At the r2SCAN level, AcHf2N3 (P63/mmc) shows a volume of 14.1 Å³/atom.
According to r2SCAN0, Ca6ZrO8 (Fm-3m) has a volume of 14.3 Å³/atom.
According to r2SCAN, ThRu3Si2 (P6/mmm) has a volume of 16.4 Å³/atom.
At the r2SCAN level, In24SbAs7O56 (C2) shows a volume of 11.5 Å³/atom.
At the r2SCAN level, LaMg10Pd2 (Fmmm) shows a volume of 21.9 Å³/atom.
At the r2SCANh level, Cu2TiSe3 (C2/m) shows a volume of 19.5 Å³/atom.
At the r2SCAN+rVV10 level, SrNiSn2 (Cmcm) shows a volume of 24.0 Å³/atom.
At the r2SCAN level, Na3OBr antiperovskite shows a volume of 18.7 Å³/atom.
At the r2SCAN+rVV10 level, Pd3Se4 (R-3m) shows a volume of 19.5 Å³/atom.
At the r2SCAN level, AgTi2(PO4)3 (R-3c) shows a volume of 12.9 Å³/atom.
At the r2SCAN+rVV10 level, Cu2ZnSnTe3Se (Cm) shows a volume of 26.8 Å³/atom.
At the r2SCAN+U level, Fe38O39 (P-1) shows a volume of 10.3 Å³/atom.
At the r2SCAN+rVV10 level, ZnSbO3 (R3) shows a volume of 11.7 Å³/atom.
According to r2SCAN, ordered Mg0.75Zn0.25Te (P-43m) has a volume of 32.4 Å³/atom.
At the r2SCAN level, PmAu5 (F-43m) shows a volume of 19.8 Å³/atom.
According to r2SCAN, ScFe4P2 (P42/mnm) has a volume of 13.1 Å³/atom.